DFT results

hydroxylated (111)-oriented MgO slab with 13.1 bridged OH groups per nm², surface Mg atom (bonded to 5 O, and to O of the adsorbate; 1.1 Å below the adsorbate-free surface's top heavy atom; one of 3 alike) beside the adsorbed product of the step OH* + CF3COOH → O2CCF3* + H2O, adsorbed at a surface density of 1.09 × 10¹⁴ per cm²
functional: HSE06 ΔSCF on r2SCAN+rVV10 geometries
remark: its lab check passed, but had no case like this; its calibration, in a metal, may not carry over; the product may have lower forms
Mg 2p3/2 core-level binding energy (CLBE, from the surface's pre-adsorption vacuum level, aligned to one measured peak): 51.99 eV